Relaxed structures from a DFT study of the reaction H2S → SH* + H* (dissociative adsorption) on bare MgO(100)

They can include metastable forms and reference structures, such as a clean host or a free molecule. Learned potentials proposed many of the starting structures, and made any amorphous part.

A slab (H2Mg48O48S), relaxed in r2SCAN+rVV10 with the first 32 atoms held:
99
Lattice="11.8655 0 0 0 11.8655 0 0 0 22.5" pbc="T T F"
O 1.464 1.476 6
O 4.431 1.476 6
O 7.397 1.476 6
O 10.364 1.476 6
Mg 2.948 2.96 6.04
Mg 5.915 2.96 6.04
Mg 8.881 2.96 6.04
Mg 11.847 2.96 6.04
O 1.464 4.442 6
O 4.431 4.442 6
O 7.397 4.442 6
O 10.364 4.442 6
Mg 2.948 5.926 6.04
Mg 5.915 5.926 6.04
Mg 8.881 5.926 6.04
Mg 11.847 5.926 6.04
O 1.464 7.408 6
O 4.431 7.408 6
O 7.397 7.408 6
O 10.364 7.408 6
Mg 2.948 8.892 6.04
Mg 5.915 8.892 6.04
Mg 8.881 8.892 6.04
Mg 11.847 8.892 6.04
O 1.464 10.375 6
O 4.431 10.375 6
O 7.397 10.375 6
O 10.364 10.375 6
Mg 2.948 11.859 6.04
Mg 5.915 11.859 6.04
Mg 8.881 11.859 6.04
Mg 11.847 11.859 6.04
Mg 1.464 1.476 8.119
Mg 4.431 1.477 8.119
Mg 7.398 1.477 8.119
Mg 10.364 1.476 8.119
O 2.947 2.958 8.119
O 5.914 2.957 8.119
O 8.882 2.958 8.118
O 11.847 2.959 8.12
Mg 1.465 4.442 8.119
Mg 4.435 4.446 8.125
Mg 7.394 4.445 8.125
Mg 10.363 4.442 8.119
O 2.947 5.926 8.121
O 5.914 5.926 8.132
O 8.881 5.927 8.121
O 11.847 5.926 8.12
Mg 1.465 7.409 8.119
Mg 4.434 7.404 8.124
Mg 7.395 7.404 8.125
Mg 10.363 7.409 8.12
O 2.947 8.893 8.119
O 5.915 8.894 8.118
O 8.881 8.893 8.12
O 11.847 8.892 8.121
Mg 1.464 10.375 8.119
Mg 4.43 10.376 8.117
Mg 7.399 10.376 8.118
Mg 10.364 10.375 8.119
O 2.948 11.858 8.12
O 5.914 11.858 8.12
O 8.881 11.858 8.12
O 11.847 11.858 8.12
O 1.464 1.476 10.241
O 4.431 1.474 10.241
O 7.397 1.474 10.241
O 10.364 1.476 10.241
Mg 2.947 2.958 10.196
Mg 5.915 2.959 10.195
Mg 8.881 2.959 10.197
Mg 11.847 2.96 10.2
O 1.464 4.442 10.242
O 4.424 4.435 10.241
O 7.406 4.432 10.233
O 10.366 4.442 10.24
Mg 2.949 5.925 10.199
Mg 8.882 5.923 10.2
Mg 11.847 5.925 10.2
O 1.464 7.409 10.242
O 4.424 7.419 10.24
O 7.404 7.42 10.247
O 10.365 7.409 10.241
Mg 2.947 8.892 10.196
Mg 5.913 8.896 10.183
Mg 8.883 8.894 10.199
Mg 11.847 8.891 10.2
O 1.465 10.375 10.242
O 4.431 10.377 10.242
O 7.397 10.376 10.242
O 10.364 10.376 10.242
Mg 2.948 11.859 10.199
Mg 5.915 11.86 10.198
Mg 8.881 11.859 10.199
Mg 11.847 11.859 10.2
Mg 5.91 5.92 10.264
S 6.454 6.208 13.025
H 5.887 7.416 13.162
H 5.566 5.644 13.863

A slab (H2Mg48O48S), relaxed in r2SCAN+rVV10 with the first 32 atoms held:
99
Lattice="11.8655 0 0 0 11.8655 0 0 0 22.5" pbc="T T F"
O 1.464 1.476 6
O 4.431 1.476 6
O 7.397 1.476 6
O 10.364 1.476 6
Mg 2.948 2.96 6.04
Mg 5.915 2.96 6.04
Mg 8.881 2.96 6.04
Mg 11.847 2.96 6.04
O 1.464 4.442 6
O 4.431 4.442 6
O 7.397 4.442 6
O 10.364 4.442 6
Mg 2.948 5.926 6.04
Mg 5.915 5.926 6.04
Mg 8.881 5.926 6.04
Mg 11.847 5.926 6.04
O 1.464 7.408 6
O 4.431 7.408 6
O 7.397 7.408 6
O 10.364 7.408 6
Mg 2.948 8.892 6.04
Mg 5.915 8.892 6.04
Mg 8.881 8.892 6.04
Mg 11.847 8.892 6.04
O 1.464 10.375 6
O 4.431 10.375 6
O 7.397 10.375 6
O 10.364 10.375 6
Mg 2.948 11.859 6.04
Mg 5.915 11.859 6.04
Mg 8.881 11.859 6.04
Mg 11.847 11.859 6.04
Mg 1.465 1.476 8.119
Mg 4.43 1.476 8.118
Mg 7.397 1.476 8.119
Mg 10.364 1.476 8.119
O 2.946 2.958 8.119
O 5.915 2.958 8.119
O 8.881 2.958 8.119
O 11.846 2.959 8.121
Mg 1.466 4.442 8.12
Mg 4.434 4.446 8.125
Mg 7.393 4.446 8.125
Mg 10.364 4.442 8.118
O 2.946 5.926 8.12
O 5.915 5.926 8.133
O 8.881 5.926 8.12
O 11.847 5.925 8.12
Mg 1.466 7.409 8.12
Mg 4.434 7.404 8.125
Mg 7.393 7.405 8.126
Mg 10.364 7.409 8.118
O 2.947 8.893 8.119
O 5.915 8.893 8.12
O 8.881 8.892 8.119
O 11.847 8.892 8.12
Mg 1.465 10.375 8.119
Mg 4.43 10.375 8.118
Mg 7.398 10.375 8.118
Mg 10.364 10.375 8.119
O 2.948 11.858 8.12
O 5.915 11.858 8.12
O 8.881 11.858 8.12
O 11.847 11.858 8.12
O 1.464 1.475 10.241
O 4.431 1.473 10.24
O 7.397 1.475 10.242
O 10.364 1.475 10.242
Mg 2.948 2.959 10.198
Mg 5.912 2.958 10.192
Mg 8.882 2.958 10.195
Mg 11.848 2.96 10.2
O 1.463 4.443 10.241
O 4.423 4.431 10.233
O 7.407 4.433 10.246
O 10.365 4.443 10.242
Mg 2.948 5.925 10.2
Mg 8.883 5.926 10.19
Mg 11.849 5.926 10.199
O 1.463 7.409 10.241
O 4.423 7.419 10.239
O 7.406 7.418 10.248
O 10.365 7.409 10.241
Mg 2.947 8.892 10.198
Mg 5.912 8.895 10.189
Mg 8.882 8.893 10.196
Mg 11.848 8.891 10.2
O 1.464 10.375 10.241
O 4.431 10.377 10.241
O 7.397 10.376 10.242
O 10.364 10.375 10.241
Mg 2.948 11.858 10.2
Mg 5.914 11.858 10.198
Mg 8.88 11.858 10.199
Mg 11.848 11.858 10.2
Mg 5.907 5.924 10.271
H 7.018 5.182 13.126
S 5.929 5.968 13.106
H 6.679 7.081 13.067

A slab (H2Mg48O48S), relaxed in r2SCAN+rVV10 with the first 32 atoms held:
99
Lattice="11.8655 0 0 0 11.8655 0 0 0 22.5" pbc="T T F"
O 1.464 1.476 6
O 4.431 1.476 6
O 7.397 1.476 6
O 10.364 1.476 6
Mg 2.948 2.96 6.04
Mg 5.915 2.96 6.04
Mg 8.881 2.96 6.04
Mg 11.847 2.96 6.04
O 1.464 4.442 6
O 4.431 4.442 6
O 7.397 4.442 6
O 10.364 4.442 6
Mg 2.948 5.926 6.04
Mg 5.915 5.926 6.04
Mg 8.881 5.926 6.04
Mg 11.847 5.926 6.04
O 1.464 7.408 6
O 4.431 7.408 6
O 7.397 7.408 6
O 10.364 7.408 6
Mg 2.948 8.892 6.04
Mg 5.915 8.892 6.04
Mg 8.881 8.892 6.04
Mg 11.847 8.892 6.04
O 1.464 10.375 6
O 4.431 10.375 6
O 7.397 10.375 6
O 10.364 10.375 6
Mg 2.948 11.859 6.04
Mg 5.915 11.859 6.04
Mg 8.881 11.859 6.04
Mg 11.847 11.859 6.04
Mg 1.466 1.476 8.12
Mg 4.431 1.476 8.122
Mg 7.393 1.478 8.126
Mg 10.366 1.474 8.117
O 2.947 2.959 8.12
O 5.918 2.962 8.135
O 8.879 2.963 8.123
O 11.846 2.959 8.119
Mg 1.466 4.442 8.119
Mg 4.433 4.438 8.126
Mg 7.393 4.438 8.121
Mg 10.366 4.444 8.12
O 2.948 5.927 8.118
O 5.919 5.924 8.122
O 8.878 5.923 8.124
O 11.846 5.926 8.12
Mg 1.465 7.409 8.12
Mg 4.428 7.411 8.117
Mg 7.399 7.411 8.119
Mg 10.366 7.41 8.119
O 2.947 8.892 8.118
O 5.915 8.891 8.119
O 8.881 8.892 8.119
O 11.847 8.892 8.12
Mg 1.465 10.375 8.119
Mg 4.43 10.376 8.119
Mg 7.397 10.376 8.118
Mg 10.365 10.375 8.119
O 2.946 11.856 8.117
O 5.915 11.857 8.119
O 8.882 11.858 8.118
O 11.847 11.858 8.119
O 1.462 1.476 10.238
O 4.419 1.463 10.226
O 7.407 1.472 10.235
O 10.367 1.475 10.239
Mg 8.899 2.945 10.188
Mg 2.946 2.958 10.204
Mg 11.852 2.959 10.201
O 1.464 4.442 10.238
O 10.365 4.442 10.24
O 4.43 4.452 10.231
Mg 2.946 5.925 10.201
Mg 5.898 5.946 10.188
Mg 8.895 5.941 10.202
Mg 11.851 5.925 10.201
O 1.465 7.409 10.239
O 4.429 7.413 10.235
O 7.397 7.41 10.239
O 10.366 7.411 10.24
Mg 2.947 8.893 10.2
Mg 5.913 8.896 10.2
Mg 8.88 8.896 10.201
Mg 11.848 8.893 10.201
O 1.464 10.375 10.239
O 4.431 10.373 10.238
O 7.398 10.375 10.239
O 10.364 10.376 10.239
Mg 2.947 11.857 10.2
Mg 5.912 11.855 10.201
Mg 8.881 11.855 10.197
Mg 11.848 11.858 10.2
Mg 5.88 2.927 10.264
O 7.413 4.458 10.282
H 7.014 4.082 11.93
S 6.358 3.492 13.026
H 7.3 2.543 13.145

A slab (H2Mg48O48S), relaxed in r2SCAN+rVV10 with the first 32 atoms held:
99
Lattice="11.8655 0 0 0 11.8655 0 0 0 22.5" pbc="T T F"
O 1.464 1.476 6
O 4.431 1.476 6
O 7.397 1.476 6
O 10.364 1.476 6
Mg 2.948 2.96 6.04
Mg 5.915 2.96 6.04
Mg 8.881 2.96 6.04
Mg 11.847 2.96 6.04
O 1.464 4.442 6
O 4.431 4.442 6
O 7.397 4.442 6
O 10.364 4.442 6
Mg 2.948 5.926 6.04
Mg 5.915 5.926 6.04
Mg 8.881 5.926 6.04
Mg 11.847 5.926 6.04
O 1.464 7.408 6
O 4.431 7.408 6
O 7.397 7.408 6
O 10.364 7.408 6
Mg 2.948 8.892 6.04
Mg 5.915 8.892 6.04
Mg 8.881 8.892 6.04
Mg 11.847 8.892 6.04
O 1.464 10.375 6
O 4.431 10.375 6
O 7.397 10.375 6
O 10.364 10.375 6
Mg 2.948 11.859 6.04
Mg 5.915 11.859 6.04
Mg 8.881 11.859 6.04
Mg 11.847 11.859 6.04
Mg 1.465 1.473 8.12
Mg 4.433 1.474 8.122
Mg 7.398 1.482 8.128
Mg 10.362 1.475 8.123
O 2.949 2.96 8.122
O 5.919 2.971 8.147
O 8.876 2.971 8.148
O 11.847 2.96 8.122
Mg 1.465 4.441 8.118
Mg 4.437 4.434 8.134
Mg 7.398 4.428 8.095
Mg 10.358 4.433 8.135
O 2.95 5.925 8.122
O 5.921 5.923 8.129
O 8.873 5.923 8.129
O 11.845 5.925 8.121
Mg 1.465 7.409 8.12
Mg 4.423 7.416 8.11
Mg 7.397 7.415 8.119
Mg 10.372 7.416 8.11
O 2.946 8.892 8.116
O 5.913 8.889 8.116
O 8.882 8.889 8.116
O 11.849 8.892 8.116
Mg 1.465 10.377 8.117
Mg 4.429 10.378 8.117
Mg 7.398 10.38 8.113
Mg 10.366 10.378 8.117
O 2.946 11.857 8.117
O 5.908 11.853 8.11
O 8.887 11.853 8.111
O 11.85 11.856 8.117
O 7.396 1.449 10.166
O 1.465 1.475 10.236
O 4.41 1.455 10.234
O 10.387 1.453 10.233
Mg 2.937 2.956 10.206
Mg 11.859 2.955 10.206
O 1.465 4.442 10.237
O 4.44 4.447 10.247
O 10.356 4.448 10.246
Mg 2.937 5.924 10.204
Mg 11.857 5.924 10.203
Mg 5.852 5.997 10.188
Mg 8.942 5.996 10.188
O 1.464 7.408 10.238
O 4.418 7.424 10.233
O 7.397 7.422 10.239
O 10.376 7.423 10.232
Mg 2.944 8.897 10.2
Mg 5.915 8.911 10.198
Mg 8.88 8.91 10.198
Mg 11.85 8.897 10.2
O 1.465 10.373 10.236
O 4.43 10.372 10.232
O 7.397 10.372 10.228
O 10.364 10.371 10.232
Mg 5.917 11.846 10.197
Mg 8.878 11.845 10.197
Mg 2.945 11.854 10.203
Mg 11.85 11.854 10.203
Mg 5.848 2.872 10.314
Mg 8.952 2.87 10.328
O 7.393 4.575 10.259
H 7.403 4.203 11.212
S 7.447 2.918 12.662
H 7.492 3.962 13.511

A slab (H2Mg48O48S), relaxed in r2SCAN+rVV10 with the first 32 atoms held:
99
Lattice="11.8655 0 0 0 11.8655 0 0 0 22.5" pbc="T T F"
O 1.464 1.476 6
O 4.431 1.476 6
O 7.397 1.476 6
O 10.364 1.476 6
Mg 2.948 2.96 6.04
Mg 5.915 2.96 6.04
Mg 8.881 2.96 6.04
Mg 11.847 2.96 6.04
O 1.464 4.442 6
O 4.431 4.442 6
O 7.397 4.442 6
O 10.364 4.442 6
Mg 2.948 5.926 6.04
Mg 5.915 5.926 6.04
Mg 8.881 5.926 6.04
Mg 11.847 5.926 6.04
O 1.464 7.408 6
O 4.431 7.408 6
O 7.397 7.408 6
O 10.364 7.408 6
Mg 2.948 8.892 6.04
Mg 5.915 8.892 6.04
Mg 8.881 8.892 6.04
Mg 11.847 8.892 6.04
O 1.464 10.375 6
O 4.431 10.375 6
O 7.397 10.375 6
O 10.364 10.375 6
Mg 2.948 11.859 6.04
Mg 5.915 11.859 6.04
Mg 8.881 11.859 6.04
Mg 11.847 11.859 6.04
Mg 1.468 1.474 8.118
Mg 4.431 1.477 8.125
Mg 7.385 1.482 8.137
Mg 10.37 1.469 8.113
O 2.945 2.957 8.117
O 5.925 2.967 8.149
O 8.875 2.973 8.134
O 11.844 2.959 8.118
Mg 1.469 4.442 8.116
Mg 4.437 4.431 8.136
Mg 7.384 4.433 8.092
Mg 10.369 4.444 8.123
O 2.947 5.93 8.114
O 5.929 5.92 8.137
O 8.873 5.917 8.134
O 11.844 5.927 8.119
Mg 1.467 7.41 8.118
Mg 4.424 7.413 8.114
Mg 7.396 7.411 8.125
Mg 10.372 7.417 8.113
O 2.946 8.893 8.115
O 5.915 8.889 8.118
O 8.882 8.889 8.119
O 11.847 8.893 8.117
Mg 1.466 10.376 8.116
Mg 4.428 10.377 8.119
Mg 7.396 10.378 8.116
Mg 10.365 10.377 8.119
O 2.943 11.854 8.113
O 5.914 11.856 8.119
O 8.883 11.86 8.117
O 11.847 11.857 8.116
O 4.398 1.439 10.217
O 1.459 1.475 10.233
O 7.411 1.475 10.225
O 10.377 1.467 10.232
Mg 8.941 2.901 10.196
Mg 2.938 2.959 10.208
Mg 11.863 2.958 10.2
O 1.464 4.442 10.231
O 10.369 4.444 10.241
O 4.424 4.46 10.201
Mg 0 5.925 10.201
Mg 2.94 5.923 10.2
Mg 5.848 5.985 10.216
Mg 8.949 5.992 10.201
O 1.465 7.409 10.234
O 4.42 7.424 10.229
O 7.399 7.408 10.24
O 10.378 7.424 10.235
Mg 2.946 8.895 10.201
Mg 5.913 8.904 10.202
Mg 8.88 8.907 10.202
Mg 11.853 8.897 10.201
O 1.463 10.374 10.235
O 4.431 10.369 10.233
O 7.397 10.374 10.233
O 10.363 10.377 10.236
Mg 5.91 11.844 10.204
Mg 2.942 11.853 10.201
Mg 8.878 11.85 10.199
Mg 11.851 11.856 10.201
O 7.489 4.504 10.307
Mg 5.817 2.857 10.384
H 7.192 4.337 11.278
S 6.112 3.691 12.792
H 7.145 2.998 13.3
